Calculated properties

Calculations on the neutral In vacancy in ordered Sc0.5In0.5N (space group R-3m, rhombohedral) (supercell size: 32 atoms, reference: pure elements) with DFT (PBE) yield a defect formation energy of 4.30 eV.
Calculations on a neutral interstitial F atom in SnSSe (space group P3m1, trigonal) (supercell size: 24 atoms, reference: pure elements) with SevenNet-l3i5+D3(BJ) (machine-learned potential) yield a defect formation energy of -1.95 eV.
Calculations on a neutral Ge vacancy (next to 1 Ge and 3 Sn) in SnSi3Ge4 (space group P3m1) (32-atom cell, from the pure elements) with DFT-LDA yield a defect formation energy of 1.05 eV.
With DFT (PBE), we obtain for a neutral Sn vacancy in AgSn2 (space group Fm-3m) (24-atom cell, Ag-rich) a defect formation energy of 0.39 eV.